Computed values

[LAK on r²SCAN geometries] In-Ga-Zn oxide (amorphous, 2:1:3 metal atomic ratio), Zn atom (bonded to 4 O; 3.68 Å from the defect) at an O vacancy holding one H (charge +1; as H on metal; the missing O was bonded to 4 In; nearest metals In at 2.1 Å, In at 2.2 Å, In at 2.4 Å, In at 2.7 Å and Zn at 3.0 Å) (remark: such values missed their lab check; a learned potential made the glass): electric quadrupole interaction constant C_Q(⁶⁷Zn) = 19.8 MHz
[HSE06 on r²SCAN geometries] amorphous GaZnO_x (Ga/Zn = 1/5), Zn atom (bonded to 4 O; 3.96 Å from the defect) (the higher in coupling of 2 such) at an O vacancy (charge +2; the missing O was bonded to 1 Ga and 3 Zn; nearest metals Zn at 2.3 Å, Zn at 2.4 Å, Zn at 2.5 Å, Ga at 3.1 Å and Zn at 3.4 Å) (remark: such values missed their lab check; a learned potential made the glass; includes a lasting rearrangement of the glass): electric quadrupole interaction constant C_Q(⁶⁷Zn) = 30.9 MHz
[DFT-r2SCAN] In-Ga-Zn oxide (amorphous, 1:3:6 metal atomic ratio), Zn atom (bonded to 4 O; 3.74 Å from the defect) at an O vacancy holding one H (charge -1; as H on metal; the missing O was bonded to 1 Ga and 2 Zn; nearest metals Ga at 1.8 Å, Zn at 1.9 Å, Zn at 2.5 Å, Ga at 2.9 Å and Zn at 3.4 Å) (remark: such values missed their lab check; a learned potential made the glass; it may ionize in a larger cell; metals trap two of the electrons, and in HSE06 such forms are almost never as stable as charge +1): electric quadrupole interaction constant C_Q(⁶⁷Zn) = -25.6 MHz, electric-field-gradient (EFG) asymmetry η = 0.73
[DFT-r2SCAN] amorphous InZnO_x (In/Zn = 1/3), Zn atom (bonded to 4 O; 2.44 Å from the defect) at interstitial H (charge -1; as H on metal; nearest metals Zn at 1.7 Å, Zn at 1.8 Å, Zn at 2.4 Å, Zn at 3.0 Å and Zn at 3.3 Å) (remark: such values missed their lab check; a learned potential made the glass; it may ionize in a larger cell; usually not the lowest form at this charge): electric quadrupole interaction constant C_Q(⁶⁷Zn) = 16.0 MHz, electric-field-gradient (EFG) asymmetry η = 0.18
[LAK on r²SCAN geometries] amorphous GaZnO_x (Ga/Zn = 1/2), Zn atom (bonded to 4 O; 3.88 Å from the defect) at interstitial H (charge -1; as H on metal; nearest metals Ga at 1.6 Å, Zn at 2.9 Å, Zn at 3.1 Å, Ga at 3.2 Å and Zn at 3.4 Å) (remark: such values missed their lab check; a learned potential made the glass; usually not the lowest form at this charge): electric quadrupole interaction constant C_Q(⁶⁷Zn) = 17.9 MHz
[HSE06 on r²SCAN geometries] amorphous InZnO_x (In/Zn = 1/1), Zn atom (bonded to 4 O; 3.65 Å from the defect) at an O vacancy (charge 0; the missing O was bonded to 4 In; nearest metals In at 1.4 Å, In at 2.0 Å, In at 2.4 Å, In at 2.5 Å and Zn at 3.3 Å) (remark: such values missed their lab check; a learned potential made the glass): electric quadrupole interaction constant C_Q(⁶⁷Zn) = -21.9 MHz
[HSE06 on r²SCAN geometries] amorphous Ga-Zn oxide (Ga:Zn = 1:1), Zn atom (bonded to 4 O; 2.86 Å from the defect) at an O vacancy holding two H (charge 0; as two H on metals; the missing O was bonded to 2 Ga and 1 Zn; nearest metals Ga at 1.7 Å, Ga at 2.0 Å, Zn at 2.4 Å, Zn at 3.0 Å and Zn at 3.3 Å) (remark: such values missed their lab check; a learned potential made the glass): electric quadrupole interaction constant C_Q(⁶⁷Zn) = 23.1 MHz
[HSE06 on r²SCAN geometries] amorphous InZnO_x (In/Zn = 1/5), Zn atom (bonded to 4 O; 3.93 Å from the defect) at an O vacancy (charge +2; the missing O was bonded to 2 In and 2 Zn; nearest metals Zn at 2.0 Å, In at 2.4 Å, Zn at 2.6 Å, In at 2.9 Å and Zn at 3.3 Å) (remark: such values missed their lab check; a learned potential made the glass): electric quadrupole interaction constant C_Q(⁶⁷Zn) = -18.0 MHz
[DFT-r2SCAN] amorphous InZnO_x (In/Zn = 1/2), Zn atom (bonded to 4 O at 1.90 to 1.99 Å) (the lower in coupling of 2 such), pristine, quenched model 5 (remark: such values missed their lab check; a learned potential made the glass): electric quadrupole interaction constant C_Q(⁶⁷Zn) = 13.3 MHz, electric-field-gradient (EFG) asymmetry η = 0.38